Computed values

## diamond-cubic Ge (space group Fd-3m), Cr on Ge's site, at the measured lattice, charge -1, spin 3/2, about C3v symmetry, nucleus: Ge with 4 Ge at 2.43 to 2.46 Å, 3.96 Å from the atom with the most spin, mean of 3 alike
DD-PBE0 on HSE06 geometries results
remark: may be spin-contaminated; sensitive to the k-mesh; rough, as it's sensitive to the k-mesh; the isotropic part lacks core polarization
a_iso(⁷³Ge): -3.14 MHz
⁷³Ge anisotropic hf coupling A_aniso (A∥ = A_iso + 2A_aniso): 0.11 MHz